[r2SCAN] Ti at the Σ17 (530)/[001] STGB of body-centered cubic Mo, one solute atom per 0.87 nm² (remark: this method missed its lab check): segregation energy at the most stable site, relative to a substitutional site in bulk Mo (negative = favorable segregation) = 0.08 eV